Meep, on r2SCAN+U with the gap of HSE06 predicts that Ni5O8 (R-3m) (gap: HSE06, wavelength: 329, period: 90, width: 27, height: 135) has a wire-grid extinction ratio at 329 nm of 32.8 dB and a wire-grid transmittance at 329 nm of 64 %.